DFT results

r2SCAN+D4 predicts that SbO2(OH)·H2O (Pc, No. 7) has a magnetization M of 0.00 Bohr magnetons per atom. r²SCAN gives Zr6In3C4 (P63/mmc) a magnetization M of 0.00 Bohr magnetons per atom. r2SCAN+rVV10 predicts that GeNb2Mo2S8 (Imm2, No. 44) has a magnetization M of 0.00 Bohr magnetons per atom. r2SCAN+rVV10 gives In3Al3SiS8 (C2, No. 5) a magnetization M of 0.00 Bohr magnetons per atom. r²SCAN predicts that CaPt12Zn3 (Im-3m, No. 229) has a magnetization M of 0.00 Bohr magnetons per atom. r2SCAN+U predicts that W(AsO3)(AsO4) (C2, No. 5) has a magnetization M of 0.00 Bohr magnetons per atom. r²SCAN predicts that NiRhP6 (C2/m, No. 12) has a magnetization M of 0.03 Bohr magnetons per atom. r²SCAN gives SrBS2 (C2/m, No. 12) a magnetization M of 0.00 Bohr magnetons per atom. r2SCAN+D4 predicts that BPO4NH3 (P1, No. 1) has a magnetization M of 0.00 Bohr magnetons per atom. HSE06 predicts that Cu2RhSiS4 (I-42m) has a magnetization M of 0.00 Bohr magnetons per atom. r²SCAN predicts that BaNiC2 (P4/mmm, No. 123) has a magnetization M of 0.00 Bohr magnetons per atom. r²SCAN predicts that Rb3Bi2(PO4)3 (C2/c, No. 15) has a magnetization M of 0.00 Bohr magnetons per atom. r2SCAN+rVV10 gives Ba5Ti4O11(O2)2 (C2/m) a magnetization M of 0.00 Bohr magnetons per atom. r²SCAN predicts that Sr4Hf5N9 (P21/m) has a magnetization M of 0.00 Bohr magnetons per atom. r2SCAN+rVV10 gives Cr2Ge3O12 (C2/c, No. 15) a magnetization M of 0.00 Bohr magnetons per atom. HSE06 predicts that Cr8V3O18 (P1) has a magnetization M of 0.00 Bohr magnetons per atom.